Calculated properties

When gaseous Mo((CH3)3CN)2Cl2 (10 Pa in 100 Pa of N2) is calculated with unimolecular rate theory on ωB97M-V//PBE0-D3(BJ) (remark: this method missed its lab check on main-group rates), the log10(k_max / s⁻¹) for total one-step unimolecular decomposition at 100 °C, with k_max an upper bound is -14.7, the log10(k_max / s⁻¹) for total one-step unimolecular decomposition at 200 °C, with k_max an upper bound is -7.4, the log10(k_max / s⁻¹) for total one-step unimolecular decomposition at 300 °C, with k_max an upper bound is -2.6, the log10(k_max / s⁻¹) for total one-step unimolecular decomposition at 400 °C, with k_max an upper bound is 0.8 and the temperature where the upper bound to the summed rate of one-step unimolecular decomposition pathways equals 0.01 s⁻¹ is 315 °C.
When gaseous CF2CCHC(CF2)OH (10 Pa in 100 Pa of N2) is calculated with unimolecular rate theory on CCSD(T)//PBE0-D3(BJ) (remark: the same calculation in ωB97M-V missed its lab check on main-group rates; faster routes may be missing), the log10(k_max / s⁻¹) for total one-step unimolecular decomposition at 100 °C, with k_max an upper bound is -31.6, the log10(k_max / s⁻¹) for total one-step unimolecular decomposition at 200 °C, with k_max an upper bound is -21.4, the log10(k_max / s⁻¹) for total one-step unimolecular decomposition at 300 °C, with k_max an upper bound is -14.7, the log10(k_max / s⁻¹) for total one-step unimolecular decomposition at 400 °C, with k_max an upper bound is -10.0 and the temperature where the upper bound to the summed rate of one-step unimolecular decomposition pathways equals 0.01 s⁻¹ is 680 °C.
When gaseous CuO (10 Pa mixed with 100 Pa of N2) is calculated with unimolecular rate theory on ωB97M-V//PBE0-D3(BJ) (remark: this method missed its lab check on main-group rates), the log10(k_max / s⁻¹) for total one-step unimolecular decomposition at 100 °C, with k_max an upper bound is -32.3, the log10(k_max / s⁻¹) for total one-step unimolecular decomposition at 200 °C, with k_max an upper bound is -24.0, the log10(k_max / s⁻¹) for total one-step unimolecular decomposition at 300 °C, with k_max an upper bound is -18.7 and the log10(k_max / s⁻¹) for total one-step unimolecular decomposition at 400 °C, with k_max an upper bound is -14.9.
When gaseous SiCl4 (10 Pa mixed with 100 Pa of N2) is calculated with unimolecular rate theory on PBE0-D3(BJ) (remark: the same calculation in ωB97M-V missed its lab check on main-group rates), the log10(k_max / s⁻¹) for total one-step unimolecular decomposition at 100 °C, with k_max an upper bound is -44.5, the log10(k_max / s⁻¹) for total one-step unimolecular decomposition at 200 °C, with k_max an upper bound is -31.8, the log10(k_max / s⁻¹) for total one-step unimolecular decomposition at 300 °C, with k_max an upper bound is -23.6 and the log10(k_max / s⁻¹) for total one-step unimolecular decomposition at 400 °C, with k_max an upper bound is -18.0.
When gaseous CH3NHCHCH2 (10 Pa mixed with 100 Pa of N2) is calculated with unimolecular rate theory on ωB97M-V//PBE0-D3(BJ) (remark: this method missed its lab check on main-group rates; faster routes may be missing), the log10(k_max / s⁻¹) for total one-step unimolecular decomposition at 100 °C, with k_max an upper bound is -23.8, the log10(k_max / s⁻¹) for total one-step unimolecular decomposition at 200 °C, with k_max an upper bound is -14.9, the log10(k_max / s⁻¹) for total one-step unimolecular decomposition at 300 °C, with k_max an upper bound is -9.2, the log10(k_max / s⁻¹) for total one-step unimolecular decomposition at 400 °C, with k_max an upper bound is -5.2 and the temperature where the upper bound to the summed rate of one-step unimolecular decomposition pathways equals 0.01 s⁻¹ is 515 °C.
When gaseous SiFI3 (10 Pa mixed with 100 Pa of N2) is calculated with unimolecular rate theory on CCSD(T)//PBE0-D3(BJ) (remark: the same calculation in ωB97M-V missed its lab check on main-group rates), the log10(k_max / s⁻¹) for total one-step unimolecular decomposition at 100 °C, with k_max an upper bound is -24.0, the log10(k_max / s⁻¹) for total one-step unimolecular decomposition at 200 °C, with k_max an upper bound is -16.0, the log10(k_max / s⁻¹) for total one-step unimolecular decomposition at 300 °C, with k_max an upper bound is -10.9, the log10(k_max / s⁻¹) for total one-step unimolecular decomposition at 400 °C, with k_max an upper bound is -7.4 and the temperature where the upper bound to the summed rate of one-step unimolecular decomposition pathways equals 0.01 s⁻¹ is 665 °C.
When gaseous CH2CCCCH2 (10 Pa mixed with 100 Pa of N2) is calculated with unimolecular rate theory on PBE0-D3(BJ) (remark: the same calculation in ωB97M-V missed its lab check on main-group rates; faster routes may be missing), the log10(k_max / s⁻¹) for total one-step unimolecular decomposition at 100 °C, with k_max an upper bound is -29.7, the log10(k_max / s⁻¹) for total one-step unimolecular decomposition at 200 °C, with k_max an upper bound is -19.8, the log10(k_max / s⁻¹) for total one-step unimolecular decomposition at 300 °C, with k_max an upper bound is -13.3, the log10(k_max / s⁻¹) for total one-step unimolecular decomposition at 400 °C, with k_max an upper bound is -8.7 and the temperature where the upper bound to the summed rate of one-step unimolecular decomposition pathways equals 0.01 s⁻¹ is 640 °C.
We ran unimolecular rate theory on ωB97M-V//PBE0-D3(BJ) on gaseous ZrBr3 (10 Pa mixed with 100 Pa of N2) (remark: this method missed its lab check on main-group rates; a ground state's spin is unsure) and found that its log10(k_max / s⁻¹) for total one-step unimolecular decomposition at 100 °C, with k_max an upper bound is -45.6, its log10(k_max / s⁻¹) for total one-step unimolecular decomposition at 200 °C, with k_max an upper bound is -33.3, its log10(k_max / s⁻¹) for total one-step unimolecular decomposition at 300 °C, with k_max an upper bound is -25.3 and its log10(k_max / s⁻¹) for total one-step unimolecular decomposition at 400 °C, with k_max an upper bound is -19.8.
We ran unimolecular rate theory on ωB97M(2)//PBE0-D3(BJ) on gaseous HfF3 (10 Pa mixed with 100 Pa of N2) (remark: the same calculation in ωB97M-V missed its lab check on main-group rates) and found that its log10(k_max / s⁻¹) for total one-step unimolecular decomposition at 100 °C, with k_max an upper bound is -74.8, its log10(k_max / s⁻¹) for total one-step unimolecular decomposition at 200 °C, with k_max an upper bound is -56.1, its log10(k_max / s⁻¹) for total one-step unimolecular decomposition at 300 °C, with k_max an upper bound is -44.0 and its log10(k_max / s⁻¹) for total one-step unimolecular decomposition at 400 °C, with k_max an upper bound is -35.6.
When gaseous SiF4 (10 Pa mixed with 100 Pa of N2) is calculated with unimolecular rate theory on ωB97M-V//PBE0-D3(BJ) (remark: this method missed its lab check on main-group rates), the log10(k_max / s⁻¹) for total one-step unimolecular decomposition at 100 °C, with k_max an upper bound is -77.4, the log10(k_max / s⁻¹) for total one-step unimolecular decomposition at 200 °C, with k_max an upper bound is -57.5, the log10(k_max / s⁻¹) for total one-step unimolecular decomposition at 300 °C, with k_max an upper bound is -44.6 and the log10(k_max / s⁻¹) for total one-step unimolecular decomposition at 400 °C, with k_max an upper bound is -35.7.
When gaseous Nb(CH3)3Cl2 (10 Pa mixed with 100 Pa of N2) is calculated with unimolecular rate theory on CCSD(T)//PBE0-D3(BJ) (remark: the same calculation in ωB97M-V missed its lab check on main-group rates; faster routes may be missing), the log10(k_max / s⁻¹) for total one-step unimolecular decomposition at 100 °C, with k_max an upper bound is -6.3, the log10(k_max / s⁻¹) for total one-step unimolecular decomposition at 200 °C, with k_max an upper bound is -1.9, the log10(k_max / s⁻¹) for total one-step unimolecular decomposition at 300 °C, with k_max an upper bound is 1.4, the log10(k_max / s⁻¹) for total one-step unimolecular decomposition at 400 °C, with k_max an upper bound is 3.7 and the temperature where the upper bound to the summed rate of one-step unimolecular decomposition pathways equals 0.01 s⁻¹ is 200 °C.
When gaseous MoOBr2 (10 Pa mixed with 100 Pa of N2) is calculated with unimolecular rate theory on r²SCAN-D4//PBE0-D3(BJ) (remark: the same calculation in ωB97M-V missed its lab check on main-group rates), the log10(k_max / s⁻¹) for total one-step unimolecular decomposition at 100 °C, with k_max an upper bound is -38.3, the log10(k_max / s⁻¹) for total one-step unimolecular decomposition at 200 °C, with k_max an upper bound is -27.6, the log10(k_max / s⁻¹) for total one-step unimolecular decomposition at 300 °C, with k_max an upper bound is -20.7 and the log10(k_max / s⁻¹) for total one-step unimolecular decomposition at 400 °C, with k_max an upper bound is -15.9.
When gaseous NbF4 (10 Pa mixed with 100 Pa of N2) is calculated with unimolecular rate theory on PBE0-D3(BJ) (remark: the same calculation in ωB97M-V missed its lab check on main-group rates; a ground state's spin is unsure), the log10(k_max / s⁻¹) for total one-step unimolecular decomposition at 100 °C, with k_max an upper bound is -58.6, the log10(k_max / s⁻¹) for total one-step unimolecular decomposition at 200 °C, with k_max an upper bound is -42.7, the log10(k_max / s⁻¹) for total one-step unimolecular decomposition at 300 °C, with k_max an upper bound is -32.4 and the log10(k_max / s⁻¹) for total one-step unimolecular decomposition at 400 °C, with k_max an upper bound is -25.3.
We ran unimolecular rate theory on r²SCAN-D4//PBE0-D3(BJ) on gaseous cyclo[CHCHCHCHCHCHCHCH] (10 Pa mixed with 100 Pa of N2) (remark: the same calculation in ωB97M-V missed its lab check on main-group rates; faster routes may be missing) and found that its log10(k_max / s⁻¹) for total one-step unimolecular decomposition at 100 °C, with k_max an upper bound is -33.6, its log10(k_max / s⁻¹) for total one-step unimolecular decomposition at 200 °C, with k_max an upper bound is -22.8, its log10(k_max / s⁻¹) for total one-step unimolecular decomposition at 300 °C, with k_max an upper bound is -15.7, its log10(k_max / s⁻¹) for total one-step unimolecular decomposition at 400 °C, with k_max an upper bound is -10.7 and its temperature where the upper bound to the summed rate of one-step unimolecular decomposition pathways equals 0.01 s⁻¹ is 695 °C.
When gaseous SiI4 (10 Pa mixed with 100 Pa of N2) is calculated with unimolecular rate theory on r²SCAN-D4//PBE0-D3(BJ) (remark: the same calculation in ωB97M-V missed its lab check on main-group rates), the log10(k_max / s⁻¹) for total one-step unimolecular decomposition at 100 °C, with k_max an upper bound is -18.7, the log10(k_max / s⁻¹) for total one-step unimolecular decomposition at 200 °C, with k_max an upper bound is -11.9, the log10(k_max / s⁻¹) for total one-step unimolecular decomposition at 300 °C, with k_max an upper bound is -7.5, the log10(k_max / s⁻¹) for total one-step unimolecular decomposition at 400 °C, with k_max an upper bound is -4.6 and the temperature where the upper bound to the summed rate of one-step unimolecular decomposition pathways equals 0.01 s⁻¹ is 530 °C.
When gaseous NH3 (10 Pa mixed with 100 Pa of N2) is calculated with unimolecular rate theory on ωB97M-V//PBE0-D3(BJ) (remark: this method missed its lab check on main-group rates), the log10(k_max / s⁻¹) for total one-step unimolecular decomposition at 100 °C, with k_max an upper bound is -51.3, the log10(k_max / s⁻¹) for total one-step unimolecular decomposition at 200 °C, with k_max an upper bound is -38.2, the log10(k_max / s⁻¹) for total one-step unimolecular decomposition at 300 °C, with k_max an upper bound is -29.6 and the log10(k_max / s⁻¹) for total one-step unimolecular decomposition at 400 °C, with k_max an upper bound is -23.7.
When gaseous IrF6 (10 Pa mixed with 100 Pa of N2) is calculated with unimolecular rate theory on r²SCAN-D4//PBE0-D3(BJ) (remark: the same calculation in ωB97M-V missed its lab check on main-group rates), the log10(k_max / s⁻¹) for total one-step unimolecular decomposition at 100 °C, with k_max an upper bound is -31.7, the log10(k_max / s⁻¹) for total one-step unimolecular decomposition at 200 °C, with k_max an upper bound is -21.1, the log10(k_max / s⁻¹) for total one-step unimolecular decomposition at 300 °C, with k_max an upper bound is -14.2, the log10(k_max / s⁻¹) for total one-step unimolecular decomposition at 400 °C, with k_max an upper bound is -9.4 and the temperature where the upper bound to the summed rate of one-step unimolecular decomposition pathways equals 0.01 s⁻¹ is 680 °C.
We ran unimolecular rate theory on PBE0-D3(BJ) on gaseous Mo(acac)3 (10 Pa in 100 Pa of N2, acac: acetylacetonate) (remark: the same calculation in ωB97M-V missed its lab check on main-group rates) and found that its log10(k_max / s⁻¹) for total one-step unimolecular decomposition at 100 °C, with k_max an upper bound is -23.0, its log10(k_max / s⁻¹) for total one-step unimolecular decomposition at 200 °C, with k_max an upper bound is -15.1, its log10(k_max / s⁻¹) for total one-step unimolecular decomposition at 300 °C, with k_max an upper bound is -9.9, its log10(k_max / s⁻¹) for total one-step unimolecular decomposition at 400 °C, with k_max an upper bound is -6.3 and its temperature where the upper bound to the summed rate of one-step unimolecular decomposition pathways equals 0.01 s⁻¹ is 560 °C.
We ran unimolecular rate theory on ωB97M-V//PBE0-D3(BJ) on gaseous F2 (10 Pa in 100 Pa of N2) (remark: this method missed its lab check on main-group rates) and found that its log10(k_max / s⁻¹) for total one-step unimolecular decomposition at 100 °C, with k_max an upper bound is -13.4, its log10(k_max / s⁻¹) for total one-step unimolecular decomposition at 200 °C, with k_max an upper bound is -9.1, its log10(k_max / s⁻¹) for total one-step unimolecular decomposition at 300 °C, with k_max an upper bound is -6.4, its log10(k_max / s⁻¹) for total one-step unimolecular decomposition at 400 °C, with k_max an upper bound is -4.4 and its temperature where the upper bound to the summed rate of one-step unimolecular decomposition pathways equals 0.01 s⁻¹ is 590 °C.
We ran unimolecular rate theory on r²SCAN-D4//PBE0-D3(BJ) on gaseous CH2NCCH (10 Pa mixed with 100 Pa of N2) (remark: the same calculation in ωB97M-V missed its lab check on main-group rates; faster routes may be missing) and found that its log10(k_max / s⁻¹) for total one-step unimolecular decomposition at 100 °C, with k_max an upper bound is -38.6, its log10(k_max / s⁻¹) for total one-step unimolecular decomposition at 200 °C, with k_max an upper bound is -26.9, its log10(k_max / s⁻¹) for total one-step unimolecular decomposition at 300 °C, with k_max an upper bound is -19.3 and its log10(k_max / s⁻¹) for total one-step unimolecular decomposition at 400 °C, with k_max an upper bound is -14.0.
When gaseous Si(CH3)3(OC(CF3)(CHC(CF3)(O))) (10 Pa mixed with 100 Pa of N2) is calculated with unimolecular rate theory on PBE0-D3(BJ) (remark: the same calculation in ωB97M-V missed its lab check on main-group rates; faster routes may be missing), the log10(k_max / s⁻¹) for total one-step unimolecular decomposition at 100 °C, with k_max an upper bound is -1.8, the log10(k_max / s⁻¹) for total one-step unimolecular decomposition at 200 °C, with k_max an upper bound is 2.2, the log10(k_max / s⁻¹) for total one-step unimolecular decomposition at 300 °C, with k_max an upper bound is 4.9, the log10(k_max / s⁻¹) for total one-step unimolecular decomposition at 400 °C, with k_max an upper bound is 6.5 and the temperature where the upper bound to the summed rate of one-step unimolecular decomposition pathways equals 0.01 s⁻¹ is 95 °C.
When gaseous Mo(C6H6)(CO)3 (10 Pa mixed with 100 Pa of N2) is calculated with unimolecular rate theory on PBE0-D3(BJ) (remark: the same calculation in ωB97M-V missed its lab check on main-group rates), the log10(k_max / s⁻¹) for total one-step unimolecular decomposition at 100 °C, with k_max an upper bound is -14.1, the log10(k_max / s⁻¹) for total one-step unimolecular decomposition at 200 °C, with k_max an upper bound is -7.2, the log10(k_max / s⁻¹) for total one-step unimolecular decomposition at 300 °C, with k_max an upper bound is -2.7, the log10(k_max / s⁻¹) for total one-step unimolecular decomposition at 400 °C, with k_max an upper bound is 0.4 and the temperature where the upper bound to the summed rate of one-step unimolecular decomposition pathways equals 0.01 s⁻¹ is 320 °C.
When gaseous Rh(cod)Cp (10 Pa in 100 Pa of N2, cod: 1,5-cyclooctadiene) is calculated with unimolecular rate theory on ωB97M-V//PBE0-D3(BJ) (remark: this method missed its lab check on main-group rates; faster routes may be missing; the fastest channel needs a change of spin, so may be far slower; unsure, as CCSD(T) disagrees), the log10(k_max / s⁻¹) for total one-step unimolecular decomposition at 100 °C, with k_max an upper bound is -26.1, the log10(k_max / s⁻¹) for total one-step unimolecular decomposition at 200 °C, with k_max an upper bound is -16.3, the log10(k_max / s⁻¹) for total one-step unimolecular decomposition at 300 °C, with k_max an upper bound is -9.9, the log10(k_max / s⁻¹) for total one-step unimolecular decomposition at 400 °C, with k_max an upper bound is -5.5 and the temperature where the upper bound to the summed rate of one-step unimolecular decomposition pathways equals 0.01 s⁻¹ is 505 °C.
When gaseous Ni(Me-amd)2 (10 Pa in 100 Pa of N2, Me-amd: N,N'-dimethylacetamidinate) is calculated with unimolecular rate theory on ωB97M(2)//PBE0-D3(BJ) (remark: the same calculation in ωB97M-V missed its lab check on main-group rates; the fastest channel needs a change of spin, so may be far slower), the log10(k_max / s⁻¹) for total one-step unimolecular decomposition at 100 °C, with k_max an upper bound is -19.3, the log10(k_max / s⁻¹) for total one-step unimolecular decomposition at 200 °C, with k_max an upper bound is -10.5, the log10(k_max / s⁻¹) for total one-step unimolecular decomposition at 300 °C, with k_max an upper bound is -4.7, the log10(k_max / s⁻¹) for total one-step unimolecular decomposition at 400 °C, with k_max an upper bound is -1.8 and the temperature where the upper bound to the summed rate of one-step unimolecular decomposition pathways equals 0.01 s⁻¹ is 390 °C.
When gaseous Ru(CH3)Cp(CO)2 (10 Pa mixed with 100 Pa of N2) is calculated with unimolecular rate theory on ωB97M(2)//PBE0-D3(BJ) (remark: the same calculation in ωB97M-V missed its lab check on main-group rates), the log10(k_max / s⁻¹) for total one-step unimolecular decomposition at 100 °C, with k_max an upper bound is -11.0, the log10(k_max / s⁻¹) for total one-step unimolecular decomposition at 200 °C, with k_max an upper bound is -4.8, the log10(k_max / s⁻¹) for total one-step unimolecular decomposition at 300 °C, with k_max an upper bound is -0.7, the log10(k_max / s⁻¹) for total one-step unimolecular decomposition at 400 °C, with k_max an upper bound is 2.2 and the temperature where the upper bound to the summed rate of one-step unimolecular decomposition pathways equals 0.01 s⁻¹ is 265 °C.
When gaseous CH3CHCHN(CH3)CH3 (10 Pa mixed with 100 Pa of N2) is calculated with unimolecular rate theory on CCSD(T)//PBE0-D3(BJ) (remark: the same calculation in ωB97M-V missed its lab check on main-group rates; faster routes may be missing), the log10(k_max / s⁻¹) for total one-step unimolecular decomposition at 100 °C, with k_max an upper bound is -19.4, the log10(k_max / s⁻¹) for total one-step unimolecular decomposition at 200 °C, with k_max an upper bound is -11.3, the log10(k_max / s⁻¹) for total one-step unimolecular decomposition at 300 °C, with k_max an upper bound is -6.1, the log10(k_max / s⁻¹) for total one-step unimolecular decomposition at 400 °C, with k_max an upper bound is -2.4 and the temperature where the upper bound to the summed rate of one-step unimolecular decomposition pathways equals 0.01 s⁻¹ is 410 °C.
When gaseous RhCl(PF3)2 (10 Pa mixed with 100 Pa of N2) is calculated with unimolecular rate theory on ωB97M(2)//PBE0-D3(BJ) (remark: the same calculation in ωB97M-V missed its lab check on main-group rates; faster routes may be missing), the log10(k_max / s⁻¹) for total one-step unimolecular decomposition at 100 °C, with k_max an upper bound is -11.2, the log10(k_max / s⁻¹) for total one-step unimolecular decomposition at 200 °C, with k_max an upper bound is -4.7, the log10(k_max / s⁻¹) for total one-step unimolecular decomposition at 300 °C, with k_max an upper bound is -0.5, the log10(k_max / s⁻¹) for total one-step unimolecular decomposition at 400 °C, with k_max an upper bound is 2.4 and the temperature where the upper bound to the summed rate of one-step unimolecular decomposition pathways equals 0.01 s⁻¹ is 260 °C.
We ran unimolecular rate theory on ωB97M(2)//PBE0-D3(BJ) on gaseous CH3N(CH3)CH2CHNCH3 (10 Pa mixed with 100 Pa of N2) (remark: the same calculation in ωB97M-V missed its lab check on main-group rates; faster routes may be missing) and found that its log10(k_max / s⁻¹) for total one-step unimolecular decomposition at 100 °C, with k_max an upper bound is -20.4, its log10(k_max / s⁻¹) for total one-step unimolecular decomposition at 200 °C, with k_max an upper bound is -11.9, its log10(k_max / s⁻¹) for total one-step unimolecular decomposition at 300 °C, with k_max an upper bound is -6.3, its log10(k_max / s⁻¹) for total one-step unimolecular decomposition at 400 °C, with k_max an upper bound is -2.4 and its temperature where the upper bound to the summed rate of one-step unimolecular decomposition pathways equals 0.01 s⁻¹ is 410 °C.
We ran unimolecular rate theory on ωB97M-V//PBE0-D3(BJ) on gaseous SiCl3I (10 Pa in 100 Pa of N2) (remark: this method missed its lab check on main-group rates) and found that its log10(k_max / s⁻¹) for total one-step unimolecular decomposition at 100 °C, with k_max an upper bound is -24.9, its log10(k_max / s⁻¹) for total one-step unimolecular decomposition at 200 °C, with k_max an upper bound is -16.6, its log10(k_max / s⁻¹) for total one-step unimolecular decomposition at 300 °C, with k_max an upper bound is -11.4, its log10(k_max / s⁻¹) for total one-step unimolecular decomposition at 400 °C, with k_max an upper bound is -7.8 and its temperature where the upper bound to the summed rate of one-step unimolecular decomposition pathways equals 0.01 s⁻¹ is 680 °C.
When gaseous CH2CHCHCHCCH (10 Pa mixed with 100 Pa of N2) is calculated with unimolecular rate theory on CCSD(T)//PBE0-D3(BJ) (remark: the same calculation in ωB97M-V missed its lab check on main-group rates; faster routes may be missing), the log10(k_max / s⁻¹) for total one-step unimolecular decomposition at 100 °C, with k_max an upper bound is -39.9, the log10(k_max / s⁻¹) for total one-step unimolecular decomposition at 200 °C, with k_max an upper bound is -27.9, the log10(k_max / s⁻¹) for total one-step unimolecular decomposition at 300 °C, with k_max an upper bound is -20.0 and the log10(k_max / s⁻¹) for total one-step unimolecular decomposition at 400 °C, with k_max an upper bound is -14.4.
We ran unimolecular rate theory on ωB97M(2)//PBE0-D3(BJ) on gaseous Hdmap (10 Pa in 100 Pa of N2, Hdmap: 1-dimethylamino-2-propanol) (remark: the same calculation in ωB97M-V missed its lab check on main-group rates; faster routes may be missing) and found that its log10(k_max / s⁻¹) for total one-step unimolecular decomposition at 100 °C, with k_max an upper bound is -25.5, its log10(k_max / s⁻¹) for total one-step unimolecular decomposition at 200 °C, with k_max an upper bound is -16.2, its log10(k_max / s⁻¹) for total one-step unimolecular decomposition at 300 °C, with k_max an upper bound is -9.8, its log10(k_max / s⁻¹) for total one-step unimolecular decomposition at 400 °C, with k_max an upper bound is -5.2 and its temperature where the upper bound to the summed rate of one-step unimolecular decomposition pathways equals 0.01 s⁻¹ is 495 °C.
When gaseous Ru(chd)(CO)3 (10 Pa in 100 Pa of N2, chd: 1,3-cyclohexadiene) is calculated with unimolecular rate theory on ωB97M-V//PBE0-D3(BJ) (remark: this method missed its lab check on main-group rates; faster routes may be missing), the log10(k_max / s⁻¹) for total one-step unimolecular decomposition at 100 °C, with k_max an upper bound is -3.8, the log10(k_max / s⁻¹) for total one-step unimolecular decomposition at 200 °C, with k_max an upper bound is 0.9, the log10(k_max / s⁻¹) for total one-step unimolecular decomposition at 300 °C, with k_max an upper bound is 4.0, the log10(k_max / s⁻¹) for total one-step unimolecular decomposition at 400 °C, with k_max an upper bound is 5.7 and the temperature where the upper bound to the summed rate of one-step unimolecular decomposition pathways equals 0.01 s⁻¹ is 130 °C.